Calculated properties

1. Ge vacancy near the SiO2/Si0.75Ge0.25(110) interface (Si0.75Ge0.25 strained to Si), 6.8 Å from interface 1 on the Si0.75Ge0.25 side, at a site with 1 Ge and 3 Si nearest neighbours: HISS (remark: one site in one model; one charge is only metastable; the defect moves or rebonds away from this site; the same calculation in HSE06 missed its lab check) transition level above valence band of Si0.75Ge0.25 (-2/-3) 1.59 eV